{"formula": "HfSeTe", "sg": "#187", "case": "-0.5% biaxial strain in the (0001) plane", "xc": "r²SCAN+rVV10", "remark": "doubtful", "N(E) within ~0.2 eV of EF [states/eV per atom]": 0.242}
{"formula": "NbS4W", "case": "sheet, +2% uniaxial strain in its plane, at right angles to a shortest lattice vector", "xc": "GFN1-xTB (tight binding)", "N(E) within ~0.2 eV of EF [states/eV per atom]": 0.818, "energy relative to the unstrained structure [meV/atom]": 2.964, "in-plane uniaxial stress (+ tensile, − compressive) [N/m]": 1.371}
{"formula": "Ag2Cu3NiSn2", "sg": "#6", "case": "+3% uniaxial strain along [001]", "xc": "DFT-PBE", "N(E) within ~0.2 eV of EF [states/eV per atom]": 0.358}
{"formula": "ordered PtGe0.25Si0.75", "sg": "#6", "case": "-1.2% biaxial strain in the (100) plane", "xc": "DFT (r2SCAN)", "N(E) within ~0.2 eV of EF [states/eV per atom]": 0.233, "energy relative to the unstrained structure [meV/atom]": 4.255, "average in-plane stress (tensile positive) [GPa]": -3.546}
{"formula": "CuSSeZn", "sg": "#156", "case": "+2% biaxial strain in the (10-10) plane, other dimensions held", "xc": "WC", "N(E) within ~0.2 eV of EF [states/eV per atom]": 0.507, "average Fermi velocity [10⁵ m/s]": 3.699}
{"formula": "CrNbSe4", "sg": "P-6m2", "xc": "DFT-PBE", "remark": "doubtful", "N(E) within ~0.2 eV of EF [states/eV per atom]": 0.526}
{"formula": "Ga2Ge2Te5", "sg": "#160", "case": "+0.75% biaxial strain in the (0001) plane", "xc": "rev-vdW-DF2", "remark": "doubtful", "N(E) within ~0.2 eV of EF [states/eV per atom]": 0.298}
{"formula": "L12 Pd3Au", "sg": "Pm-3m", "case": "+1% biaxial strain in the (110) plane", "xc": "DFT-PBE", "N(E) within ~0.2 eV of EF [states/eV per atom]": 1.327, "energy relative to the unstrained structure [meV/atom]": 2.343, "average in-plane stress (tensile positive) [GPa]": 2.317}
{"formula": "FeSe", "case": "sheet, +1.5% biaxial strain in its plane", "xc": "DFT-PBE", "remark": "doubtful", "N(E) within ~0.2 eV of EF [states/eV per atom]": 0.664}
{"formula": "RhSn", "sg": "#198", "case": "+1% uniaxial strain along [110]", "xc": "rSCAN", "remark": "doubtful", "N(E) within ~0.2 eV of EF [states/eV per atom]": 0.232}
{"formula": "Al4TiW", "sg": "#38", "case": "+2% uniaxial strain along [001], other dimensions held", "xc": "DFT-PBEsol", "N(E) within ~0.2 eV of EF [states/eV per atom]": 0.622, "energy relative to the unstrained structure [meV/atom]": 3.952, "uniaxial normal stress (compression negative) [GPa]": 4.132}
{"formula": "AsBaBiNi2", "sg": "#107", "xc": "DFT (LDA)", "N(E) within ~0.2 eV of EF [states/eV per atom]": 0.725}